Computed values

When Mg-site vanadium in MgAl₂O₄ spinel (Fd3̄m) is calculated with DD-RSH-CAM, the distance from the V atom to its nearest neighbour, O (charge +3) is 1.69 Å, the displacement of the V atom from the lattice site (charge +3) is 0.01 Å, the distance from the V atom to its nearest neighbour, O (charge +2) is 1.78 Å, the displacement of the V atom from the lattice site (charge +2) is 0.00 Å, the distance from the V atom to its nearest neighbour, O (charge +1) is 1.90 Å and the displacement of the V atom from the lattice site (charge +1) is 0.00 Å.